DFT results

Within DFT-r2SCAN, the (10-1) surface of SrNb2O6 (space group C2/m) (ending in O over O and Nb) is found to have an offset of occupied surface levels above the VB edge of 0.78 eV and a scalar surface stress ½ Tr f (positive if tensile) of 1.7 N/m.
Within r²SCAN+rVV10 with HSE06 band edges, a Zn-site vacancy in MgCd₂ZnSe₄ (space group I4̄) (remark: further charges may be stable) is found to have a number of unpaired electrons in the +2 charge state of 0.00, a number of unpaired electrons in the 0 charge state of 0.00, a number of unpaired electrons in the -1 charge state of 1 and a number of unpaired electrons in the -2 charge state of 0.00.
The (110) surface of KAu(SO4)2 (space group C2/c) (ending in K over 2 O, from the bulk band edges) was studied in DFT-HSE06, where its conduction band minimum below the vacuum level equals 4.72 eV.
A Mg-site vacancy in Mg₂BrCl₃ (space group R3̄m) (3a site (0, 0, 0), most favorable growth conditions for the defect) was studied in r²SCAN+rVV10 with HSE06 band edges, where its E_form (E_F at midgap) equals 1.78 eV.